DFT results

| compound | space group | theory | electronic density of states near the Fermi level (within about 0.4 eV) [states/eV per atom] |
|---|---|---|---|
| CaMg₆Zn₆ | No. 191 | r2SCAN+D3(BJ)-ATM | 0.281 |